First-principles data

Compound  Symmetry  Case  Method  Result
tetragonal RbSc2F7  #123  -  the learned potential PET-MAD, at its own relaxed structure and not DFT's  MLIP-relaxed volume 17.69 Å³ per atom; formation energy ΔEf with structures relaxed and evaluated by a machine-learned interatomic potential -3.987 eV/atom; energy relative to competing phases from a machine-learning potential at its own optimized geometries 97 meV atom⁻¹
cubic ZnNi3O4  #221  -  r²SCAN  average volume per atom 9.2 Å³ per atom
EuCN2  Pnnm  -  the free ion's multiplets  μ_eff (free f ion, 300 K) 7.9 μB
tetragonal RbNa2CuSe2  #139  -  r2SCAN+rVV10  total magnetic moment per atom 0.00 μB per atom
rhombohedral YGa(BO3)2  #148  -  r²SCAN  calculated direct gap Eg^dir 6.07 eV
orthorhombic FeVO2(OH)2  #43  -  HSE06  total magnetic moment per atom 0.00 μB per atom
Pb3O2(TeO3)  Cmc21  -  PBE  heat of formation -1.09 eV/atom
monoclinic germanium(IV) sulfate  #14  -  r2SCANh  total magnetic moment per atom 0.00 μB per atom
triclinic CaHfSiO5  #2  -  PBE  total magnetic moment per atom 0.00 μB per atom
Cs2Si2S5  R3  -  HSE06  calculated direct gap Eg^dir 4.44 eV
monoclinic Ti2NiCu  #11  -  PBE  incompressibility 126 GPa
Ca2NI  R-3m  -  r2SCAN+rVV10  heat of formation -1.42 eV/atom
tetragonal Cs2HgPdI6  #139  -  HSEsol  heat of formation -0.92 eV/atom
tetragonal Mn3Fe8AlS16  #115  -  r²SCAN  largest atomic magnetic moment 3.74 μB; volume magnetization μ0M 0.55 T; modulus of the electron spin polarization P(EF) 98 %; lowest energy among non-FM spin configurations, referenced to FM -236 meV per magnetic atom
tetragonal Mg2MoO5  #141  without spin polarization  r2SCAN+U  average volume per atom 13.2 Å³ per atom
NiB  Cmcm  -  PBE  total magnetic moment per atom 0.00 μB per atom